Calculated properties

outward diffusion of boron at the ε-TaN(10-11) surface with N termination, 1.2 B atoms/nm², from its most stable site 2.15 to 4.3 Å deep to that up to 2.15 Å deep by rev-vdW-DF2 (remark: not checked against measurements; the saddle leads to a state with a displaced host atom; not the effective barrier, as the route passes a lower minimum that would trap the atom) => saddle-point energy relative to the initial site, ZPE not included 1.36 eV
out-diffusion of O toward the Si-terminated hexagonal MoSi2(10-11) surface, the most weakly bound atom of an adsorbed layer of 5.6 O atoms/nm² (4 per cell), with the others left on the surface, from its most stable site 2.15 to 4.3 Å deep to that up to 2.15 Å deep by RPBE on rescaled rev-vdW-DF2 geometries (remark: not checked against measurements; not the effective barrier, as the route passes a lower minimum that would trap the atom) => saddle-point energy relative to the initial site, ZPE not included 0.29 eV
C out-diffusion at Al-terminated NiAl(100), 1.5 C atoms/nm², from its most stable site up to 2.15 Å deep to that on the surface by BEEF-vdW on rescaled rev-vdW-DF2 geometries (remark: not checked against measurements; a host atom moved far off its site; metastable, as a structure with a displaced host atom lies lower; a lower minimum on the inner side makes the barrier from there higher; the saddle leads to a state with a displaced host atom; not the effective barrier, as the route passes a lower minimum that would trap the atom) => saddle-point energy relative to the initial site, ZPE not included 0.00 eV